{"compound": "HgSiH4", "space_group": "P21/m", "method": "r2SCAN+D4", "net spin moment [μB per atom]": 0.00}
{"compound": "CuK5O2Te", "space_group": "P4/mmm", "method": "HSE06", "calculated band-gap energy [eV]": 2.56}
{"compound": "Tc3UC", "space_group": "Pm-3m", "method": "r2SCAN", "crystal density [g cm⁻³]": 12.63, "decomposition energy (negative if stable) [meV per atom]": -49, "energy of cohesion [eV per atom]": 6.59, "DOS at E_F [per eV per atom]": 0.51}
{"compound": "LiNa3Br4", "space_group": "Cmc21", "method": "PBE", "shear modulus [GPa]": 5.8, "modulus of elasticity in tension [GPa]": 16}
{"compound": "NbNaO3", "space_group": "Fddd", "method": "r2SCAN", "net spin moment [μB per atom]": 0.00}
{"compound": "Sc2MnLuNaF12", "space_group": "P1", "method": "r2SCAN", "crystal density [g cm⁻³]": 4.96, "decomposition energy (negative if stable) [meV per atom]": 40, "energy of cohesion [eV per atom]": 5.47}
{"compound": "CaMnTc2O6", "space_group": "R3", "method": "HSE06", "calculated band-gap energy [eV]": 2.57}
{"compound": "Fe2NiF7", "space_group": "C2", "method": "r2SCAN+U", "calculated smallest direct band-gap energy E_g,dir [eV]": 0.43}
{"compound": "CuAu-ordered Ga2SbAs", "space_group": "P-4m2", "method": "r2SCAN+rVV10", "formation energy from the elements [eV per atom]": -0.29}
{"compound": "IrTaAs", "space_group": "Pnma", "method": "r2SCAN", "formation energy from the elements [eV per atom]": -0.31}
{"compound": "Cs2CdF4", "space_group": "I4/mmm", "method": "HSE06", "calculated band-gap energy [eV]": 6.15}
{"compound": "Co2KSb2", "space_group": "I4/mmm", "method": "r2SCAN", "largest atomic magnetic moment [Bohr magnetons]": 1.78, "saturation magnetic polarisation J_s [T]": 0.38}
{"compound": "MgBa4O5", "space_group": "P4/nmm", "method": "r2SCAN", "crystal density [g cm⁻³]": 5.76, "decomposition energy (negative if stable) [meV per atom]": 15, "energy of cohesion [eV per atom]": 5.19}
{"compound": "OsKO3", "space_group": "Fd-3m", "method": "r2SCAN+rVV10", "V/N [Å^3/atom]": 13.8}
{"compound": "GaAuLi4", "space_group": "I4/mcm", "system": "no spin", "method": "r2SCAN+rVV10", "formation energy from the elements [eV per atom]": -0.26}
{"compound": "BiSc3", "space_group": "Pm-3m", "method": "PBE", "formation energy from the elements [eV per atom]": -0.32}
{"compound": "FeMnBO4", "space_group": "Pnma", "method": "r2SCAN", "largest atomic magnetic moment [Bohr magnetons]": 3.94, "saturation magnetic polarisation J_s [T]": 0.00, "abs(P(E_F)) [%]": 100, "ferromagnetic stabilization energy relative to the lowest competing magnetic order [meV per magnetic atom]": -133}
{"compound": "Bi2Eu", "space_group": "I41/amd", "method": "r2SCAN", "V/N [Å^3/atom]": 32.0}
{"compound": "Zn3Pt2Sr", "space_group": "P6/mmm", "method": "r2SCAN", "shear modulus [GPa]": 41, "modulus of elasticity in tension [GPa]": 109}
{"compound": "MnLi2O2", "space_group": "I4/mmm", "method": "r2SCAN", "formation energy from the elements [eV per atom]": -1.62}
{"compound": "KTlI2", "space_group": "Amm2", "method": "r2SCAN+rVV10", "shear modulus [GPa]": 8, "modulus of elasticity in tension [GPa]": 20}
{"compound": "Y2CaK2S5", "space_group": "R3m", "method": "HSE06", "calculated band-gap energy [eV]": 2.38}
{"compound": "VCoAc2O6", "space_group": "C2/m", "method": "r2SCAN", "formation energy from the elements [eV per atom]": -2.98}
{"compound": "VCrO4", "space_group": "I41md", "method": "PBE", "largest atomic magnetic moment [Bohr magnetons]": 2.04, "saturation magnetic polarisation J_s [T]": 0.59, "abs(P(E_F)) [%]": 99, "ferromagnetic stabilization energy relative to the lowest competing magnetic order [meV per magnetic atom]": 18, "observed": "VCrO4 (Cmcm): ordered moment 2.1 μB (for Cr, 4.2 K)"}